## tetragonal Mg2ScZn in I4/mmm
SOGGA results
calculated E_gap: 0.00 eV

## trigonal Mg3Cd3Se2Te4 in P3m1, In_Cd defect (site 1 of 3), 1 in 9
PBEsol results
calculated maximum gap around the Fermi energy: 0.726 eV
calculated HOMO-LUMO gap: 0.000 eV

## cubic Te in Pm-3m, (001) surface plane, 9.5 Å film
PET-MAD-S 1.6 (machine-learned potential) results
γ_surf: 0.11 J m⁻²

## TaV2 Laves phase in Fd-3m, Sc_Ta defect, 25% Sc
PBEsol+DMFT results
largest long-lived d-shell local moment in the paramagnetic state: 0.331 μ_B
maximum instantaneous local moment of a d shell: 1.905 μ_B